AM05 run on La2FeAlO6 (No. 12), N-for-O substitution (5-fold site), 16.7% N-doped finished: net magnetic moment of the simulation cell (spin only) = 3.938 Bohr magnetons, maximum atom-resolved spin moment = 2.915 Bohr magnetons
r2SCAN+D3(BJ) run on β-GaS (No. 194), Ca-for-Ga substitution, substituted fraction x = 1/16 finished: net magnetic moment of the simulation cell (spin only) = 1 Bohr magnetons, maximum atom-resolved spin moment = 0.169 Bohr magnetons
DFT-HSE06 run on Ta3Nb2V2N7 (No. 156), Sn-for-Nb substitution (site 1 of 2), 12.5% Sn-doped (remark: doubtful) finished: net magnetic moment of the simulation cell (spin only) = 0.000 Bohr magnetons, maximum atom-resolved spin moment = 0.001 Bohr magnetons
DFT-PBEsol run on Na2NiVF7 (No. 74), neutral Ni vacancy, supercell size: 44 atoms (remark: not the ground state) finished: net magnetic moment of the simulation cell (spin only) = 12 Bohr magnetons, maximum atom-resolved spin moment = 1.662 Bohr magnetons